First-principles data

Compound  Space group  Theory  Result
TiWO5  Pmn21  WC  density of states within about 0.4 eV of the Fermi level 0.003 states/eV per atom
Ba3Sr2Al9  R3m  DFT-PBE  density of states within about 0.4 eV of the Fermi level 0.470 states/eV per atom; energy of mixing from Sr5Al9 and Ba5Al9 in the R-3m structure 10.29 meV/atom
Hf6TaWC8  I4/mmm  DFT-PBE  density of states within about 0.4 eV of the Fermi level 0.239 states/eV per atom
ordered Hf0.5Ti0.5Si2  F222  DFT-PBE  density of states within about 0.4 eV of the Fermi level 0.348 states/eV per atom